First-principles data

With r2SCAN with independent particles and HSE06's gap, at long wavelengths, we obtain for GaNaK₂P₂ (No. 72) (gap: HSE06, wavelength: 589, thickness: 500) a static refractive index in the independent-particle approximation of 2.49 and a Δn(ω→0) in the IPA of 0.153.
Calculations on Sn₂AlCuP₄ (No. 82) (gap: HSE06, wavelength: 589, thickness: 100) with r2SCAN with independent particles and HSE06's gap, at long wavelengths yield a static refractive index in the independent-particle approximation of 3.32 and a Δn(ω→0) in the IPA of 0.047.